First-principles data

crystal	symmetry	system	functional	remark	result
isolated neutral S–Te atom pair	-	lowest state found, referenced to the free atoms	scalar-relativistic r2SCAN	not checked against measurements	pair potential V(r) at r = 2.2 Å -3.828 eV
hydroxylated m-HfO2(-111) with terminal and bridging OH coverages of 2.3 and 2.3 nm⁻²	-	adsorbed product of the step O-H* + Hf(OtBu)4 → O-Hf(OtBu)3* + tBuOH, θ = 0.76 nm⁻²	r2SCAN on r2SCAN+rVV10 geometries	the product may have lower forms	vacuum-level shift upon adsorption (vs. the adsorbate-free surface) -0.96 eV
the gas-phase dissociative ionization e⁻ + SiH3(hmds) → SiH2(hmds) + H⁺ + 2 e⁻	-	hmds: bis(trimethylsilyl)amido	PBE0-D3(BJ)//ωB97X-D3(BJ)	not checked against measurements	0 K thermochemical limit for the reaction 17.29 eV
bare (111) face of copper	-	tetrakis(ethylmethylamido)hafnium adsorbed on a full inhibitor layer of acetic acid (bound by AcOH → C2H3O2* + ½ H2; 6.7 per nm²), 1.48 nm² supercell	r2SCAN+rVV10	-	shortest H(molecule)–H(inhibitor) distance 2.22 Å; precursor Hf height above the top non-hydrogen atom of the undisturbed layer 4.6 Å; net Bader charge of the adsorbed molecule 0.01 e
adsorbate-free Mo (110) facet	-	Cl atom (bonded to Al, and to Mo of the surface) of intact adsorbed AlMe2Cl, θ = 0.89 nm⁻²	PBEsol ΔSCF on r2SCAN+rVV10 geometries	its lab check passed, but had no case like this; at best metastable, as a reacted form is lower	binding energy of the Cl 2p3/2 photoemission line (zero at the Fermi level, calibrated using one measured line) 199.02 eV
OH/Ti5Si3(0001), Si/Ti-terminated surface	-	surface cell area 1.44 nm²	rev-vdW-DF2	not checked against measurements; the surface itself rearranges	integral formation energy per adsorbate at 8.3 nm⁻², H2O(g)/H2(g) references -1.36 eV; integral formation energy per adsorbate at 12.5 nm⁻², H2O(g)/H2(g) references -1.13 eV
NH2- and NH-covered beta-phase Si3N4(0001) (6.0 and 6.0 per nm², respectively)	-	Zr atom (in C7H13N2Zr; bonded to 2 N and 5 C, and to N of the surface) of the adsorbed product of the step N-Zr(C5H5)(NMe2)2* + NH3 → N-Zr(C5H5)(NH2)(NMe2)* + HNMe2 (earlier: ZrCp(NMe2)3 binds at N-H and loses NMe2 as HNMe2), θ = 0.67 nm⁻²	HSE06 ΔSCF on r2SCAN+rVV10 geometries	not checked against measurements; the product may have lower forms; less sure for a transition metal in a compound	core-level Zr 3d5/2 binding-energy shift (relative to Zr bonded to 3 N and 5 C in gaseous ZrCp(NMe2)3) -0.88 eV
Si-I	-	point defect Y_Si, total magnetic moment 1 μB for q = 0 and 0 μB for q = -1	DD-r2SCAN	from an extrapolated curve; such barriers missed their lab check, and real ones can be far lower	E_b,n (classical, CC diagram, q = 0 before capture) 0.50 eV
Mo(NH)(PF3)* → Mo(NH)* + PF3* on the Mo/N-terminated β-Mo2N(001) surface	-	-	harmonic transition-state theory on RPBE//rev-vdW-DF2	an earlier saddle may be higher; no saddle was found on the path; further bonds break past the saddle	log10(k_f/s⁻¹) at 200 °C 7.4; log10(k_f/s⁻¹) at 300 °C 8.5; log10(k_f/s⁻¹) at 400 °C 9.3
SrAu5	P6/mmm, no. 191	J ∥ [0001] on (10-10), single crystal, Fuchs-Sondheimer-type diffuse surfaces with p = 0	r2SCAN + a Boltzmann size-effect model	not checked against measurements; its bulk resistivity comes from a calculation that missed its lab check	line resistivity at 295 K (5 nm CD, aspect ratio 1) 21.4 μΩ-cm; line resistivity at 295 K (10 nm CD, aspect ratio 1) 14.5 μΩ-cm; line resistivity at 295 K (20 nm CD, aspect ratio 1) 11.3 μΩ-cm
gas-phase dissociative electron attachment e⁻ + BF3(NHMe2) → BF2(NHMe2) + F⁻	-	-	B2GP-PLYP-D3(BJ)//ωB97X-D3(BJ)	not checked against measurements	0 K thermochemical limit for the reaction 3.98 eV
Ga-doped wurtzite Al0.75Sc0.25N with Ga on 33.3% of cation sites	-	relaxed lattice parameters and positions (zero stress), one Al20Ga16Sc12N48 SQS, no configurational averaging	DFT (LDA)	-	longitudinal wave velocity along the c axis at constant electric displacement 8.15 km s⁻¹
gaseous Ta(NMe2)	-	name: (dimethylamido)tantalum	r2SCAN-D4//ωB97X-D3(BJ)	-	relative electronic energy of the quintet state (triplet = 0) 0.18 eV
m-ZrO2(-111) hydroxylated with 4.5 bridging OH nm⁻²	-	reaction C5H7O2* + H2 → Hacac + H* at a full inhibitor layer of acetylacetone (enol) (bound by Hacac + OH* → C5H7O2* + H2O; 3.0 per nm²), cell footprint 1.33 nm², gas pressure set to 10 Pa	transition-state theory on rev-vdW-DF2//r2SCAN+rVV10	r2SCAN+rVV10 missed its lab check on layers' densities and losses	Arrhenius activation energy E_a with the adsorbed state as initial state, T = 250 °C 2.23 eV; log10 of the rate constant from the adsorbed state in s⁻¹ at 250 °C -9.7; log10 of the reverse rate constant in s⁻¹ at 250 °C 11.3; log10 of the reactive uptake coefficient at 250 °C -23.8
non-crystalline In–Ga–Zn oxide with [In]:[Ga]:[Zn] = 1:3:6	-	O atom (neighbours Ga at 1.79 Å (which has 4 O), Zn at 1.89 Å (4 O), Zn at 1.97 Å (5 O)), sample 2, generated by quenching, no defect introduced	DFT (r2SCAN)	not checked against measurements; a learned potential made the glass	initial-state contribution to the O 1s binding energy shift from the average over O atoms in the defect-free film -0.19 eV
α-quartz SiO2	-	Hf_Si-V_O associate, charge +1, spin 1/2, about C1 symmetry, nucleus: O with 2 Si at 1.58 to 1.64 Å, 1.58 Å from the atom with the most spin	hybrid DFT (HSE06)	this charge is never the stable one	spin-up minus spin-down p occupation in the atom's PAW sphere 0.054 electrons
hydrogenated amorphous silicon, with 10% H (modelled as H12Si108)	-	one NO molecule, at one cell's lowest site, centred 2.22 Å from the nearest atom of the undisturbed glass, closest contact N to H 2.40 Å, at rest	r2SCAN+rVV10	a learned potential made the glass; the search can miss sites where the gas takes an electron or reacts; for the intact gas, which may also react with the glass	largest harmonic wavenumber of the guest species with the host immobilized 1850 cm-1; 2nd highest harmonic frequency of the guest (host atoms fixed) 230 cm-1; 3rd highest harmonic frequency of the guest (host atoms fixed) 160 cm-1; harmonic wavenumber ν̃ of the 4th highest guest mode in a rigid glass matrix 150 cm-1; harmonic wavenumber ν̃ of the 5th highest guest mode in a rigid glass matrix 80 cm-1; harmonic wavenumber ν̃ of the 6th highest guest mode in a rigid glass matrix 50 cm-1
conversion of adsorbed Al(CH3)2Cl2 and adsorbed Ti(CH3)Cl2 into adsorbed Ti(CH3)2Cl2 and adsorbed Al(CH3)Cl2 on Al-terminated Al3Ti(110)	-	-	harmonic transition-state theory on r2SCAN+rVV10//rev-vdW-DF2	the same calculation in rev-vdW-DF2 missed its lab check on barriers; may include the slab's own magnetism; close to its periodic image, so may depend on the cell's size; only an estimate, as no saddle converged	log10 of the forward rate constant in s⁻¹ at 200 °C, per site at unit coverages 2.4; log10 of the forward rate constant in s⁻¹ at 300 °C, per site at unit coverages 3.9; log10 of the forward rate constant in s⁻¹ at 400 °C, per site at unit coverages 5.0
c-CH(CH3)CH2CH2CH2CH2/Pt(111)	-	-	rev-vdW-DF2	-	adsorption-induced change in zero-point energy -0.08 eV; Bader charge on the adsorbate (net) 0.11 e; adsorbate-induced work function change, one adsorbate per 1.29 nm² -0.62 eV; top harmonic vibrational frequency of the adsorbed species 2997 cm-1
InGaZnO4 (amorphous, low density, 5.24 g/cm³)	-	O atom (bonded to 1 In and 3 Zn; 2.84 Å from the defect) at an O vacancy holding two H (charge +2; as one H on metal and a hydroxyl; the missing O was bonded to 1 In, 1 Ga and 1 Zn; nearest metals Ga at 1.6 Å, Zn at 2.0 Å, Zn at 3.0 Å, In at 3.0 Å and In at 3.6 Å)	LAK on r2SCAN geometries	such values missed their lab check; a learned potential made the glass	C_Q (e²qQ/h) of ¹⁷O 2.50 MHz
non-crystalline In–Ga–Zn oxide with [In]:[Ga]:[Zn] = 2:2:1	-	In atom (with a share of the trapped electrons; neighbours O at 2.15, 2.17, 2.20 and 2.34 Å; nearest metal In at 2.85 Å; 2.62 Å from the defect) at interstitial H (charge -1; as a hydroxyl; nearest metals Ga at 2.4 Å, In at 2.6 Å, In at 2.6 Å, In at 2.6 Å and In at 2.9 Å)	DFT (r2SCAN)	such values missed their lab check, which had only other elements; a learned potential made the glass; it may ionize in a larger cell; metals trap two of the electrons, and in HSE06 such forms are almost never as stable as charge +1	¹¹⁵In C_Q 137 MHz; EFG tensor asymmetry 0.34
θ-CuAl2(110)/N (3.3 nm⁻²)/θ-CuAl2(110) junction with Al termination below and Al2 termination above	-	bottom-to-top order, close-packed directions parallel	DFT (r2SCAN)	an idealized interface	shortest N–Al interatomic distance 1.86 Å; shortest N–Cu interatomic distance 3.12 Å
equilibrium [MnF3(H2O)3](aq) + F⁻(aq) ⇌ [MnF4(H2O)2]⁻(aq) + H2O	-	-	ωB97M-V/C-PCM//B3LYP-D4 with no outer waters	the same calculation in ωB97M-V/SMD missed its lab check	log10 K_assoc at T = 25 °C 15.4
dissociative (e,2e) ionization of gas-phase GeCl2(CO) to CO⁺ and neutral GeCl2	-	-	B2GP-PLYP-D3(BJ)//ωB97X-D3(BJ)	not checked against measurements	0 K thermochemical limit for the reaction 14.17 eV